Computed values

* bare Mo(110), intact adsorbed aniline, coverage 0.89 per nm²: r²SCAN on r²SCAN+rVV10 geometries WF after adsorption 3.48 eV
* Ru(0001) with one hcp-bound O atom per four top-layer Ru atoms (2×2 periodicity), intact adsorbed SiMe4, surface concentration Γ = 0.99 nm⁻²: r²SCAN on r²SCAN+rVV10 geometries WF after adsorption 4.58 eV
* bare RuAl (110) substrate, adsorbed atomic S, surface concentration Γ = 1.00 nm⁻²: r²SCAN on r²SCAN+rVV10 geometries WF after adsorption 4.88 eV
* TiN(111), with a full layer of O in the places of the next N, and H on one O in three, reacted NF3 (split into F2N (on Ti) and F (on Ti)), coverage 1.08 per nm²: r²SCAN on r²SCAN+rVV10 geometries (remark: an idealized termination; other products may be lower) WF after adsorption 4.70 eV
* 0.25 ML O(fcc)/Ir(111)-(2×2), reacted dicobalt hexacarbonyl tert-butylacetylene (split into C10H10Co2O4 (on Ir), CO (on Ir and O) and CO2 (with O from the slab, with no bond to the surface)), surface concentration Γ = 0.98 nm⁻²: r²SCAN on r²SCAN+rVV10 geometries (remark: other products may be lower) WF after adsorption 5.49 eV
* adsorbate-free (111) surface of CoSi2 with Si/Co/Si as its top three atomic layers, intact adsorbed CH3, surface concentration Γ = 0.91 nm⁻²: r²SCAN on r²SCAN+rVV10 geometries WF after adsorption 5.02 eV
* clean Cu(111) surface, reacted GeF4 (split into F3Ge (on Cu) and F (on Cu)), surface concentration Γ = 1.14 nm⁻²: r²SCAN on r²SCAN+rVV10 geometries (remark: other products may be lower) WF after adsorption 5.96 eV
* bare Al(111), adsorbed product of the step MoF6 → MoF5* + F*, coverage 0.91 per nm²: r²SCAN on r²SCAN+rVV10 geometries (remark: the product may have lower forms) WF after adsorption 5.14 eV